First-principles data

the surface reaction COH_ads → CO_ads + H_ads on IrAl(110), Al/Ir termination was studied in harmonic transition-state theory on RPBE//rev-vdW-DF2 (remark: the saddle is mainly another motion than the bond's breaking), where its log10 of the forward rate constant in s⁻¹ (200 °C) equals 5.0, its log10 of the forward rate constant in s⁻¹ (300 °C) equals 6.4, its log10 of the forward rate constant in s⁻¹ (400 °C) equals 7.5 and its log10 of the backward rate constant in s⁻¹ (300 °C, per site at unit coverages) equals -9.4.
CH3CH2CH2(ads) → CH3CHCH2(ads) + H(ads) on Si-terminated PtSi(011) (axes b < a < c) was studied in harmonic transition-state theory on rev-vdW-DF2 (remark: this method missed its lab check on barriers), where its log10 of the forward rate constant in s⁻¹ (200 °C) equals 0.8, its log10 of the forward rate constant in s⁻¹ (300 °C) equals 2.9, its log10 of the forward rate constant in s⁻¹ (400 °C) equals 4.4 and its log10 of the backward rate constant in s⁻¹ (300 °C, per site at unit coverages) equals 1.7.
the reaction Ni(Me-amd)* + H* → Ni* + HMe-amd* on Ni/Si-terminated NiSi(111) (HMe-amd: N,N'-dimethylacetamidine, Me-amd: N,N'-dimethylacetamidinate) was studied in harmonic transition-state theory on optB88-vdW//rev-vdW-DF2 (remark: the same calculation in rev-vdW-DF2 missed its lab check on barriers; the saddle is only one stage's, and another may be higher; DFT didn't follow the whole path), where its log10 of the forward rate constant in s⁻¹ (200 °C, per site at unit coverages) equals -3.4, its log10 of the forward rate constant in s⁻¹ (300 °C, per site at unit coverages) equals -0.5, its log10 of the forward rate constant in s⁻¹ (400 °C, per site at unit coverages) equals 1.5 and its log10 of the backward rate constant in s⁻¹ (300 °C, per site at unit coverages) equals 4.4.
dissociation of adsorbed cyclo[CH2CH2CH2CHCH] into cyclo[CH2CH2CHCHCH]* and H* on Co/Si-terminated CoSi2(110) was studied in harmonic transition-state theory on rev-vdW-DF2 (remark: this method missed its lab check on barriers), where its log10 of the forward rate constant in s⁻¹ (200 °C) equals 5.5, its log10 of the forward rate constant in s⁻¹ (300 °C) equals 6.8, its log10 of the forward rate constant in s⁻¹ (400 °C) equals 7.8, its log10 of the backward rate constant in s⁻¹ (300 °C, per site at unit coverages) equals 10.3 and its log10 of the reaction probability per collision from the gas (300 °C) equals -0.2.